First-principles data

## CHN(CH)CH2CH2N/CoSi2(110) with mixed Co/Si termination
r2SCAN+rVV10//rev-vdW-DF2 results
remark: the same calculation in rev-vdW-DF2 missed its lab check
formation energy E_f with respect to gaseous CH4, NH3 and H2: 4.44 eV

## CH3CH(CH2)NC(CH3)NCH(CH3)CH3 adsorbate on a Ni/Si-terminated NiSi(010) slab (bulk axes b < a < c)
optB88-vdW//rev-vdW-DF2 results
remark: the same calculation in rev-vdW-DF2 missed its lab check
formation energy E_f with respect to gaseous CH4, NH3 and H2: 4.27 eV

## V_Al near the SiO2/Al0.25Ga0.75N interface on the polar faces of Al0.25Ga0.75N, 5.9 Å into the Al0.25Ga0.75N from interface 1, the metal face, (0001), of Al0.25Ga0.75N against SiO2, at a site bonded to 4 N, Fermi level at the VBM of Al0.25Ga0.75N, against fcc Al
DFT (r2SCAN) results
remark: one site in one model; the defect moves or rebonds away from this site; not converged with the cell's size; not checked against measurements
defect formation energy in charge state +2: 8.85 eV

## carbon on the silicon site near the interface of SiO2 with the polar faces of 4H-SiC (model 3), 4.7 Å into the amorphous SiO2 from interface 1, the Si face, (0001), of 4H-SiC against SiO2, at a site bonded to 4 O, Fermi level at the VBM of 4H-SiC, against graphite and Si
hybrid DFT (HSE06) results
remark: one site in one model; not checked against measurements
defect formation energy in charge state 0: 7.63 eV

## SiH2Cl adsorbate on tetragonal MoSi2(112) (Si termination) precovered with (CH3)3CN at 2.4 nm⁻², 1.65 nm² cell
optB88-vdW//rev-vdW-DF2 results
remark: the same calculation in rev-vdW-DF2 missed its lab check on clean surfaces
formation energy E_f with respect to gaseous SiH4, HCl and H2: -1.41 eV

## CN/Ir(100) adsorption system
rev-vdW-DF2 results
remark: this method missed its lab check
formation energy E_f with respect to gaseous CH4, NH3 and H2: 1.57 eV

## oxygen vacancy near the a-Y2O3/a-SiO2 interface, 1.7 Å into the amorphous Y2O3 from interface 1, at a site bonded to 4 Y, Fermi level at the VBM of amorphous Y2O3, against O2 molecules
hybrid DFT (HSE06) results
remark: one site in one model; not converged with the cell's size; a lower structure may be missing; not checked against measurements
defect formation energy in charge state +2: -2.02 eV

## Pt(CH2)(CH3)(CO)2/Pt(111) adsorption system
RPBE//rev-vdW-DF2 results
remark: the same calculation in rev-vdW-DF2 missed its lab check; a bond is so stretched that an adsorbate may be little more than its pieces; a ligand is bound by another atom than usual
E_form using solid Pt and CH4, H2O and H2 gases as references: 5.28 eV

## SiH3SiH2SiH2 adsorbed on Si-terminated MnP-type RhSi(011) (axes b < a < c) precovered with 4.4 CH2CHCH2 per nm², 1.58 nm² cell
optB88-vdW//rev-vdW-DF2 results
remark: the same calculation in rev-vdW-DF2 missed its lab check on clean surfaces; a bond is so stretched that an adsorbate may be little more than its pieces; the layer rearranges into a higher form than its reference, and a lower one may exist
formation energy with SiH4(g) and H2(g) as reference states: -0.84 eV
ΔE_ads relative to the clean surface (positive = weaker adsorption): 0.69 eV

## interstitial H near the interface of ZrO2/SiO2 on Si(001), 1.4 Å into the amorphous ZrO2 from interface 3, the second interface of SiO2 with ZrO2, bonded to 1 O at charge +1, bonded to 2 Zr at charge -1, Fermi level at the VBM of Si, against H2 molecules
hybrid DFT (HSE06) results
remark: one site in one model; not checked against measurements
defect formation energy in charge state +1: -0.41 eV

## SiH2CH3 adsorbed on Si-terminated PtSi(011) (axes b < a < c) precovered with 3.8 CH3 per nm², 1.58 nm² cell
rev-vdW-DF2 results
remark: this method missed its lab check on clean surfaces
formation energy E_f with respect to gaseous CH4, SiH4 and H2: -0.72 eV
ΔE_ads relative to the clean surface (positive = weaker adsorption): 0.05 eV

## an O vacancy near the interface of HfO2 on GaAs(110), 3.2 Å into the amorphous HfO2 from interface 1, the upper (110) face of GaAs against HfO2, at a site bonded to 4 Hf, Fermi level at the VBM of GaAs, against O2 molecules
DFT (r2SCAN) results
remark: one site in one model; not checked against measurements
defect formation energy in charge state +1: 6.31 eV
defect formation energy in charge state 0: 6.57 eV

## AlHCp adsorbed on Al-terminated NiAl(100)
rev-vdW-DF2 results
remark: this method missed its lab check; an adsorbate's ring lies on the surface, and has nearly left its metal
formation energy referenced to solid Al and gas-phase CH4 and H2: 3.59 eV

## Rh(PF3) on P-precovered Rh(111) (6.0 P/nm²), 1.01 nm² cell
rev-vdW-DF2 results
remark: this method missed its lab check on clean surfaces
E_form using solid Rh and HF, PH3 and H2 gases as references: -2.77 eV

## atomic O adsorbed on Si-terminated tetragonal WSi2(112) precovered with 12.9 O per nm², 1.24 nm² cell
RPBE//rev-vdW-DF2 results
remark: the same calculation in rev-vdW-DF2 missed its lab check on clean surfaces; the surface itself rearranges; the layer rearranges into a higher form than its reference, and a lower one may exist; may include a further rebuilding of the surface
formation energy with H2O(g) and H2(g) as reference states: -0.60 eV
ΔE_ads relative to the clean surface (positive = weaker adsorption): -0.05 eV

## interstitial O near the interface of amorphous SiO2 on amorphous InGaZnO4, 1.2 Å into the amorphous InGaZnO4 from interface 1, bonded to 1 In + 1 O at charge +2, bonded to 2 Ga + 1 In at charge -2, Fermi level at the VBM of amorphous InGaZnO4, against O2 molecules
hybrid DFT (HSE06) results
remark: one site in one model; includes a wider rearrangement of the stack; not converged with the cell's size; not checked against measurements
defect formation energy in charge state +2: -1.09 eV

## SiH3 adsorbed on Ru(0001) precovered with 3.1 Me-amd per nm², 1.59 nm² cell, Me-amd: N,N'-dimethylacetamidinate
r2SCAN+rVV10//rev-vdW-DF2 results
remark: the same calculation in rev-vdW-DF2 missed its lab check on clean surfaces
formation energy with SiH4(g) and H2(g) as reference states: -2.33 eV

## CH2OH on F-precovered Mo(321) (10.8 F/nm²), 1.11 nm² cell
r2SCAN+rVV10//rev-vdW-DF2 results
remark: the same calculation in rev-vdW-DF2 missed its lab check on clean surfaces
formation energy E_f with respect to gaseous CH4, H2O and H2: 1.49 eV
ΔE_ads relative to the clean surface (positive = weaker adsorption): 1.25 eV

## adsorbed CH3CH2CH2CH on Al-terminated Ni2Al3(10-11)
r2SCAN+rVV10//rev-vdW-DF2 results
remark: the same calculation in rev-vdW-DF2 missed its lab check
formation energy with CH4(g) and H2(g) as reference states: 2.37 eV

## TaI2 on Al-precovered (17.2 nm⁻²), Al-terminated Al3Ta(110), 1.4 nm² cell
RPBE//rev-vdW-DF2 results
remark: the same calculation in rev-vdW-DF2 missed its lab check on clean surfaces; the surface itself rearranges; an adsorbed state may be short-lived
formation energy referenced to solid Ta and gas-phase HI and H2: -1.43 eV
ΔE_ads relative to the clean surface (positive = weaker adsorption): 0.52 eV

## O vacancy near the interface of SiO2 on relaxed Si0.25Ge0.75(001), 5.4 Å into the amorphous SiO2 from interface 1, at a site bonded to 2 Si, Fermi level at the VBM of Si0.25Ge0.75, against O2 molecules
DFT (r2SCAN) results
remark: one site in one model; not checked against measurements
defect formation energy in charge state 0: 5.82 eV

## Nb_Hf near the a-HfO2/a-SiO2 interface, 0.2 Å into the amorphous HfO2 from interface 2, at a site bonded to 7 O, Fermi level at the VBM of amorphous HfO2, against bcc Nb and hcp Hf
hybrid DFT (HSE06) results
remark: one site in one model; a hybrid's energy for a metal is a doubtful reference; not checked against measurements
defect formation energy in charge state +1: 0.06 eV
defect formation energy in charge state 0: 3.18 eV

## Ta(CH3OH)(CH3O)4(NH2)_ad on N-term. ε-TaN(10-11)
rev-vdW-DF2 results
remark: this method missed its lab check; some starts fell apart, so it may be short-lived
formation energy relative to Ta(s), CH4(g), H2O(g), NH3(g) and H2(g): -2.41 eV

## interstitial O in amorphous In-Zn oxide (In:Zn = 5:1), at a site where it rests at charge 0 as a peroxide ion, with O bonded to Zn at 2.02 Å, Zn at 2.04 Å, In at 2.26 Å, and O bonded to In at 2.14 Å, In at 2.15 Å, Fermi level at the conduction band minimum, against ½O2
hybrid DFT (HSE06) results
remark: a learned potential made the glass; not checked against measurements, and a related check on crystals missed; one site in one model; includes a lasting rearrangement of the glass
formation energy in charge state 0: 1.03 eV
formation energy in charge state -2: -0.01 eV

## interstitial-type C defect near the boundary of non-crystalline HfO2 on non-crystalline InGaZn4O7, 6.0 Å into the amorphous InGaZn4O7 from interface 2, bonded to 3 O at charge +4, Fermi level at the VBM of amorphous InGaZn4O7, against graphite
HISS results
remark: one site in one model; includes a wider rearrangement of the stack; not converged with the cell's size; not checked against measurements
defect formation energy in charge state +4: -11.12 eV

## atomic H adsorbed on Al-terminated γ-TiAl(110) precovered with 3.7 CH3CH(CH3)O per nm², 1.37 nm² cell
r2SCAN+rVV10//rev-vdW-DF2 results
remark: the same calculation in rev-vdW-DF2 missed its lab check on clean surfaces; the search may have missed a lower arrangement of the layer; the slab's lower magnetic state isn't used
reaction energy of formation from gaseous H2: -0.82 eV
ΔE_ads relative to the clean surface (positive = weaker adsorption): -0.18 eV

## interstitial H near the h-BN/monolayer WSe2 interface, 0.5 Å into the monolayer WSe2 from interface 2, bonded to 1 N at charge +1, bonded to 1 B at charge -1, Fermi level at the VBM of monolayer WSe2, against H2 molecules
HISS results
remark: one site in one model; includes a wider rearrangement of the stack; not converged with the cell's size; not checked against measurements
defect formation energy in charge state +1: 0.34 eV

## an In vacancy near the interface of Al2O3 on In0.5Ga0.5As(110), 2.6 Å into the In0.5Ga0.5As from interface 2, the lower (110) face of In0.5Ga0.5As against Al2O3, at a site bonded to 4 As, Fermi level at the VBM of In0.5Ga0.5As, against tetragonal In
hybrid DFT (HSE06) results
remark: one site in one model; includes a wider rearrangement of the stack; the defect moves or rebonds away from this site; a charge may be bound only by the small cell; an unsure charge correction; a hybrid's energy for a metal is a doubtful reference; not checked against measurements
defect formation energy in charge state -3: 2.76 eV

## Al(C2H5)F/D0_23-ZrAl3(110) (Al-terminated)
optB88-vdW//rev-vdW-DF2 results
remark: the same calculation in rev-vdW-DF2 missed its lab check
E_form using solid Al and CH4, HF and H2 gases as references: -1.39 eV

## CoCl adsorbed on the H-precovered (6.6 nm⁻²), Al/Co-terminated CoAl(110) surface, 0.91 nm² cell
rev-vdW-DF2 results
remark: this method missed its lab check on clean surfaces
formation energy referenced to solid Co and gas-phase HCl and H2: -0.42 eV

## interstitial H near the interface of amorphous Al2O3 on amorphous SiO2, 0.7 Å into the amorphous SiO2 from interface 1, bonded to 1 O at charge +1, bonded to 2 Al at charge -1, Fermi level at the VBM of amorphous Al2O3, against H2 molecules
HISS results
remark: one site in one model; not checked against measurements
defect formation energy in charge state +1: -3.68 eV
defect formation energy in charge state 0: 2.32 eV

## Si vacancy near the interface of a HfO2/SiO2 stack on Si(110), 0.8 Å into the Si from interface 1, the upper (110) face of Si against SiO2, at a site bonded to 1 O + 3 Si, Fermi level at the VBM of Si, against Si
HISS results
remark: one site in one model; not checked against measurements
defect formation energy in charge state +2: 2.19 eV